{"compound": "NiVTaB2", "space_group": "Imm2", "method": "r2SCAN meta-GGA", "magnetic moment [μB/atom]": 0.0}
{"compound": "CsKTiMoN4", "space_group": "Pca21", "method": "r2SCAN meta-GGA", "magnetic moment [μB/atom]": 0.0}
{"compound": "BaIn2As2", "space_group": "P63/mmc", "method": "HSE06+D3", "magnetic moment [μB/atom]": 0.0}
{"compound": "Au2Pd4Ag4Po4Te7", "space_group": "P-3m1", "method": "r2SCAN+rVV10", "magnetic moment [μB/atom]": 0.0}
{"compound": "ZnInAlGeN4", "space_group": "I-4", "method": "r2SCANh", "magnetic moment [μB/atom]": 0.0}
{"compound": "InSbSe", "space_group": "Pnma", "method": "rev-vdW-DF2", "magnetic moment [μB/atom]": 0.0}
{"compound": "GaCr2B", "space_group": "P6_3/mmc", "method": "GGA-PBEsol", "magnetic moment [μB/atom]": 0.0}
{"compound": "PtIr2", "space_group": "P-3m1", "method": "r2SCAN meta-GGA", "magnetic moment [μB/atom]": 0.0}
{"compound": "Al4Sc3Se", "space_group": "P4/mmm", "method": "r2SCAN meta-GGA", "magnetic moment [μB/atom]": 0.0}
{"compound": "ThZnN2", "space_group": "P6_3/mmc", "method": "HSE06 hybrid DFT", "magnetic moment [μB/atom]": 0.0}
{"compound": "Nd2Mn2O7", "space_group": "P21", "method": "r2SCAN+U", "remark": "4f moments left out; the magnetic order is undecided", "magnetic moment [μB/atom]": 0.5}
{"compound": "niobium oxide phosphate", "space_group": "Cc", "method": "r2SCAN meta-GGA", "magnetic moment [μB/atom]": 0.0}
{"compound": "AlSi4C4N", "space_group": "Pmc2_1", "method": "r2SCAN+rVV10", "magnetic moment [μB/atom]": 0.0}
{"compound": "PdAu2SiSe4", "space_group": "Ibam", "method": "r2SCAN+rVV10", "magnetic moment [μB/atom]": 0.0}
{"compound": "Ga4K4Ge12Si7", "space_group": "P-43n", "method": "r2SCAN meta-GGA", "magnetic moment [μB/atom]": 0.0}
{"compound": "Gd3O3N", "space_group": "R3m", "method": "r2SCAN meta-GGA", "magnetic moment [μB/atom]": 0.0}